First-principles data

tetragonal Ti2SnAsTe2 (space group P-4m2) by r2SCAN+D3(BJ) -> atomic volume 20.8 Å^3/atom
SrHg3Ga (space group I4mm), -1.5% uniaxial strain along [100] by HSEsol -> atomic volume 24.3 Å^3/atom
MgZnTe2 (space group P-4m2), +2.4% uniaxial strain along [001] by PET-MAD-S 1.6 (machine-learned potential) -> atomic volume 31.2 Å^3/atom
monoclinic Ca2LaYZn2 (space group Pm) by r2SCAN+SOC -> atomic volume 29.6 Å^3/atom
trigonal CsKNa2Te2 (space group P-3m1) by vdW-DF -> atomic volume 39.2 Å^3/atom
monoclinic SnSe2O6 (space group P2_1/c), -1.2% biaxial strain in the (100) plane by DFT-r2SCAN -> atomic volume 14.8 Å^3/atom
rhombohedral MgCdHg3S5 (space group R3m) by DFT (LDA) -> atomic volume 24.1 Å^3/atom
tetragonal Sc4RuIr3 (space group I4/mmm) by PET-OMat-S (machine-learned potential) -> atomic volume 16.7 Å^3/atom